Computed values

Task: estimate the PBEsol result for La2Y2PTeSe2 (Pm) (1 + 1 superlattice).
Answer: volume 26.2 Å3/atom

Task: estimate the r2SCAN result for Ta2Ti2C3 (C2/m, #12).
Answer: enthalpy of formation -0.89 eV/atom

Q: What does AM05 give for TaCo2 (Fd-3m) (remark: doubtful: the smearing may have much effect on the result)?
A: The maximum spin magnetic moment on a single atom is 0.001 μ_B.

Task: estimate the r2SCAN result for L10 FeNi (P4/mmm, #123).
Answer: N(E) within ~0.4 eV of EF 0.623 states/eV per atom, electron spin polarization in an energy window around EF -57.16 %, isotropic shear modulus μ (Hill approximation) 80.16 GPa, VRH Young's modulus 211.2 GPa, second-order elastic constant C11 343.3 GPa and second-order elastic constant C12 71.71 GPa

Q: What does PBEsol+D3(BJ) give for AuKRbP (Ama2, #40)?
A: The calculated Eg is 0.88 eV.

Task: estimate the PBEsol result for BiCu2Ca2Sb (P-4m2, #115) (2 + 2 superlattice).
Answer: volume 22.9 Å3/atom

Task: estimate the PBEsol result for ReMoB2 (P2/c) (2 + 2 superlattice).
Answer: volume 10.0 Å3/atom

Task: estimate the LDA result for IrFe3Ti4 (P4/mmm, #123).
Answer: enthalpy of formation -0.62 eV/atom